{"compound": "KC8", "space_group": "Fddd", "method": "r2SCAN", "ε2 at 3 eV excluding the intraband (Drude) term": 0.21, "ε2 at 5 eV excluding the intraband (Drude) term": 2.2}
{"compound": "Sc₄Mg₅", "space_group": "#139", "method": "r2SCAN", "log-log slope of magnetic moment versus volume": 0.52, "bulk modulus [GPa]": 47.7}
{"compound": "Ba2Pd12Bi7", "space_group": "P-3", "method": "r2SCAN", "avg. Bader charge (Ba) [e]": 1.31, "avg. Bader charge (Pd) [e]": -0.39, "avg. Bader charge (Bi) [e]": 0.29}
{"compound": "Ti₄AgGaC₂", "space_group": "#194", "method": "r2SCAN", "avg. Bader charge (Ti) [e]": 1.50, "avg. Bader charge (Ag) [e]": -0.86, "avg. Bader charge (Ga) [e]": -0.95, "avg. Bader charge (C) [e]": -2.09}
{"compound": "C12H8Br2MnN4", "space_group": "Pnnm", "method": "r2SCAN+rVV10", "average Bader volume of Mn [Å^3]": 11.4, "average Bader volume of C [Å^3]": 10.8, "average Bader volume of N [Å^3]": 19.1, "average Bader volume of H [Å^3]": 5.9, "average Bader volume of Br [Å^3]": 35.2}
{"compound": "Ba₅In₂Al₃Sn", "space_group": "#187", "method": "r2SCAN", "bare conduction-electron plasma energy Ep [eV]": 2.22, "lowest unscreened intraband plasma energy over electric-field directions [eV]": 1.98, "lowest plasmon energy ħω_pl [eV]": 9.91, "αs (opaque sample) [%]": 50, "visible light transmission (VLT) through a 10 nm film [%]": 29, "width of the hyperbolic frequency range [eV]": 0.00}
{"compound": "ordered K₀.₃₇₅Na₀.₆₂₅Cl", "space_group": "#166", "method": "r2SCAN+rVV10", "E_hull [meV per atom]": 24, "E_coh per atom [eV/atom]": 3.36, "D_calc [g/cm3]": 2.16}
{"compound": "Tl₉GdTe₆", "space_group": "#87", "method": "r2SCAN+rVV10", "E_VBM − E_VBM(opposite spin) [eV]": 0.02, "CBM offset between the two spin channels [eV]": 0.00}